Within r2SCAN, Cs4MgAsP (space group R3m, No. 160) is found to have a shear sound speed (polycrystalline) of 1.219 km/s and a Debye temperature (elastic) of 112.1 K. LaY3Si4 (space group Amm2, No. 38) was studied in r2SCAN, where its shear sound speed (polycrystalline) equals 3.561 km/s and its Debye temperature (elastic) equals 413.2 K. Within MACE-MPA-0 (machine-learned potential), ordered Cd0.125Hg0.125Zn0.75Te0.125Se0.875 (space group Cm, No. 8) is found to have a shear sound speed (polycrystalline) of 1.895 km/s and a Debye temperature (elastic) of 213.2 K. Within r2SCAN, ordered MnGaAl0.25In0.75 (space group Imm2, No. 44) (remark: not the ground state; doubtful) is found to have a shear sound speed (polycrystalline) of 2.460 km/s and a Debye temperature (elastic) of 305.6 K. Within PET-OMat-S (machine-learned potential), ordered FePd6Zn0.5Hg0.5 (space group I4/mmm, No. 139) is found to have a shear sound speed (polycrystalline) of 2.021 km/s and a Debye temperature (elastic) of 273.1 K. Within PET-OMat-S (machine-learned potential), CuAg3P4Se4 (space group Pm, No. 6) is found to have a shear sound speed (polycrystalline) of 1.784 km/s and a Debye temperature (elastic) of 211.8 K. Within PET-OMat-S (machine-learned potential), LaPuBr6 (space group P-3, No. 147) is found to have a shear sound speed (polycrystalline) of 1.541 km/s and a Debye temperature (elastic) of 162.2 K. Mg6STe3Se2 (space group C2/m, No. 12) was studied in PBEsol, where its shear sound speed (polycrystalline) equals 2.901 km/s and its Debye temperature (elastic) equals 338.6 K. Within HSE06, SrCaRhAgN (space group Pmmm, No. 47) is found to have a shear sound speed (polycrystalline) of 2.587 km/s and a Debye temperature (elastic) of 311.2 K. TiCrCo10 (space group P1, No. 1) was studied in PET-OMat-S (machine-learned potential), where its shear sound speed (polycrystalline) equals 3.041 km/s and its Debye temperature (elastic) equals 452.8 K. TaTi3Cu3 (space group P6mm) was studied in r2SCAN, where its shear sound speed (polycrystalline) equals 2.670 km/s and its Debye temperature (elastic) equals 364.1 K. NbWMo2 (space group Immm, No. 71) was studied in PBEsol, where its shear sound speed (polycrystalline) equals 3.097 km/s and its Debye temperature (elastic) equals 409.9 K. CuAg3Cd2I8 (space group C2, No. 5) was studied in PET-OMat-S (machine-learned potential), where its shear sound speed (polycrystalline) equals 1.064 km/s and its Debye temperature (elastic) equals 104.4 K. Within HSE06, ordered Ga0.25Al0.75Sb0.5As0.5 (space group Amm2, No. 38) is found to have a shear sound speed (polycrystalline) of 2.968 km/s and a Debye temperature (elastic) of 331.2 K. Cu7Au (space group P-6m2, No. 187) was studied in EAM (force field), where its shear sound speed (polycrystalline) equals 2.005 km/s and its Debye temperature (elastic) equals 291.3 K. Within MACE-MPA-0 (machine-learned potential), Ba4CuAgO8 (space group Cmmm, No. 65) is found to have a shear sound speed (polycrystalline) of 2.493 km/s and a Debye temperature (elastic) of 327.9 K. TaNb2MoW12 (space group Fmmm, No. 69) was studied in PET-OMat-S (machine-learned potential), where its shear sound speed (polycrystalline) equals 2.582 km/s and its Debye temperature (elastic) equals 338.1 K. KNaMnH6 (space group F-43m, No. 216) was studied in r2SCAN, where its shear sound speed (polycrystalline) equals 2.423 km/s and its Debye temperature (elastic) equals 342.5 K. Y3LuZn4P4O4 (space group Pm, No. 6) was studied in MACE-MPA-0+D3(BJ) (machine-learned potential), where its shear sound speed (polycrystalline) equals 3.042 km/s and its Debye temperature (elastic) equals 399.1 K. Within SevenNet-l3i5 (machine-learned potential), Zr4Pt2NiPd (space group Pm, No. 6) is found to have a shear sound speed (polycrystalline) of 1.587 km/s and a Debye temperature (elastic) of 201.5 K. Within r2SCAN, ordered Nb2MoSi1.5Ge0.5 (space group Amm2, No. 38) is found to have a shear sound speed (polycrystalline) of 4.009 km/s and a Debye temperature (elastic) of 531.2 K. Mo2CoRh3Cu2 (space group C222) was studied in r2SCAN, where its shear sound speed (polycrystalline) equals 3.099 km/s and its Debye temperature (elastic) equals 437.9 K. Within SevenNet-l3i5 (machine-learned potential), NiPt2Ag5 (space group Cmmm, No. 65) is found to have a shear sound speed (polycrystalline) of 1.570 km/s and a Debye temperature (elastic) of 207.5 K. ordered Ti5Al0.5Ga0.5 (space group C2/m, No. 12) was studied in PET-OMat-S (machine-learned potential), where its shear sound speed (polycrystalline) equals 2.795 km/s and its Debye temperature (elastic) equals 364.6 K.